Calculated properties

compound & space group & theory & energy of mixing from CdIn2Se4 and CdSc2Se4 in the P-42m structure [meV/atom] \\
\hline
CdScInSe4 & P222 & r²SCAN & 12.02 \\